Crystal  System  Functional  Shortest bond from the adsorbed As to the surface's Ga [Å]  Shortest bond from the adsorbed As to the surface's P [Å]
H-covered GaP(001)-2×2  reaction As2(g) → As2* (adsorption of a growth species), one H on each dimer, 1.18 nm² cell  r2SCAN+rVV10  2.72  2.34